Calculated properties

Within HSE06 multiphonon capture (equal parabolas, linear coupling) plus radiative capture, Al25Ga5In6N36:Mg is found to have a common logarithm of the hole capture coefficient C_h of -5.34 cm³/s.